AlCl₃ + N₂H₄ → Al(NH₂NH)Cl₂ + HCl (gas-phase protonolysis) by ωB97X-D3(BJ) → reacting Al-Cl bond length in reactant 1 2.07 Å, MBO of the reacting Al–Cl bond in reactant 1 1.27, first reactant's Hirshfeld charge on aluminum 0.54 e, bond distance d(H–N) (reactant 2, reacting bond) 1.02 Å, MBO of the reacting H–N bond in reactant 2 0.99
ligand-transfer intermediate in the gas-phase reaction SiCl₄ + AlH(CH₃)₂ → SiHCl₃ + Al(CH₃)₂Cl, total spin 0, having both the existing and the new bonds by ωB97X-D3(BJ) → Al–Cl separation for the bond created by the reaction 2.32 Å, aluminum-chlorine bond order from Mayer analysis for the bond that the reaction forms 0.56
ligand-transfer intermediate in the gas-phase reaction InCl₃ + AlH₃ → InHCl₂ + AlH₂Cl, total spin 0, having both the existing and the new bonds by ωB97X-D3(BJ) → Al–Cl separation for the bond created by the reaction 2.27 Å, aluminum-chlorine bond order from Mayer analysis for the bond that the reaction forms 0.73
the gas-phase ligand exchange CrO2Cl2 + AlH3 → CrH(O)2Cl + AlH2Cl by ωB97X-D3(BJ) → length of the new aluminum–chlorine bond in the second reaction product 2.10 Å, MBO(Al–Cl) for the new bond in the second product 1.18, net charge on Al in the second product from Hirshfeld population analysis 0.52 e
the transition state of the gas-phase ligand exchange GeCl4 + AlI3 → GeCl3I + AlClI2, singlet path by ωB97X-D3(BJ) → forming Al–Cl bond length 2.26 Å, Mayer bond order of the developing aluminum–chlorine bond 0.71
gas-phase ligand-exchange reaction AlH(CH₃)₂ + SiCl₄ → AlH(CH₃)Cl + SiCl₃CH₃ by ωB97X-D3(BJ) → Al–Cl internuclear separation for the new bond in the first-listed product 2.10 Å, MBO of the newly formed Al–Cl bond in product 1 1.16, q_Hirshfeld(Al) in product 1 0.55 e, length of the new silicon–carbon bond in the second reaction product 1.84 Å, MBO(Si–C) for the new bond in the second product 1.18, net charge on Si in the second product from Hirshfeld population analysis 0.36 e
the reactant complex of the gas-phase ligand exchange PtCl2(CO)2 + Al(CH3)3 → Pt(CH3)Cl(CO)2 + Al(CH3)2Cl, singlet by ωB97X-D3(BJ) → Al–Cl separation for the bond created by the reaction 2.50 Å, aluminum-chlorine bond order from Mayer analysis for the bond that the reaction forms 0.37
an intermediate of the gas-phase ligand exchange RhCl(PF3)2 + AlI3 → RhI(PF3)2 + AlClI2, singlet, with both the old and the new bonds by ωB97X-D3(BJ) → Al–Cl separation for the bond created by the reaction 2.20 Å, aluminum-chlorine bond order from Mayer analysis for the bond that the reaction forms 0.78